DFT results

sulvanite-type copper tantalum sulfide by HSE06 → E_form -0.76 eV per atom